Simulation summary

Within r²SCAN, orthorhombic SrMgAgGa2 in Imm2 (remark: metallic, and in good metals electrons carry most of the heat) is found to have a K/μ of 1.86, a speed of longitudinal sound waves of 4.15 km s⁻¹, a transverse speed of sound of 2.32 km s⁻¹, an average speed of sound of 2.59 km s⁻¹, a θ_D of 273 K and a glass limit of κ_lat of 0.61 W m-1 K-1.